Task: estimate the WC result for ordered Ba₀.₅Ca₀.₅F₂ (P4/mmm) (under biaxial strain of +3% in the (001) plane) (remark: doubtful).
Answer: hole eff. mass (directional harmonic avg.) 2.639 m0

Q: What does PBE give for ordered Na₀.₅Li₀.₅S (P3m1) (P3m1-type order, 75% pairs of dissimilar atoms) (remark: doubtful)?
A: The hole eff. mass (directional harmonic avg.) is 0.891 m0.